PBE+D3 predicts that 1T-SnSe2 (under uniaxial strain of +1% in the [11-20] direction) has a lowest optical phonon frequency at Γ (imaginary shown as negative) of 119.7 cm^-1.
DFT-PBEsol predicts that InBiS2 [P-6m2] has a lowest optical phonon frequency at Γ (imaginary shown as negative) of -48.93 cm^-1.
DFT-r2SCAN gives B1 In1 N1 Sb1 [#156] a lowest optical phonon frequency at Γ (imaginary shown as negative) of 67.65 cm^-1.
SevenNet-l3i5 (machine-learned potential) predicts that NiAgCu4 [Pm] has a lowest optical phonon frequency at Γ (imaginary shown as negative) of 49.63 cm^-1.
PET-OMat-S (machine-learned potential) predicts that N4 Sn3 [#159] has a lowest optical phonon frequency at Γ (imaginary shown as negative) of 23.21 cm^-1.
SevenNet-0 (machine-learned potential) predicts that FeSi-type RuSi [P213] has a lowest optical phonon frequency at Γ (imaginary shown as negative) of 101.4 cm^-1.
PET-OMAD-S (machine-learned potential) predicts that hcp Al has a lowest optical phonon frequency at Γ (imaginary shown as negative) of 144.4 cm^-1.
DFT-PBE gives PbHgS2 [P-4m2] a lowest optical phonon frequency at Γ (imaginary shown as negative) of 23.57 cm^-1.
MACE-MPA-0 (machine-learned potential) predicts that a 2D form of ordered Hf0.5Zr0.5S2 (uniaxial Δa/a0 = +0.8%, with a the shortest lattice vector) has a lowest optical phonon frequency at Γ (imaginary shown as negative) of 49.34 cm^-1.
MACE-MPA-0+D3(BJ) (machine-learned potential) gives Hf1 O6 Sr2 Zr1 [#87] a lowest optical phonon frequency at Γ (imaginary shown as negative) of -84.42 cm^-1.
PET-MAD-S 1.6 (machine-learned potential) gives IrWO5 [Amm2] a lowest optical phonon frequency at Γ (imaginary shown as negative) of 71.48 cm^-1.
DFT-PBEsol gives ordered Sc0.75Al0.25N [#65] ((001)-plane biaxial strain: -0.8%) a lowest optical phonon frequency at Γ (imaginary shown as negative) of 189.6 cm^-1.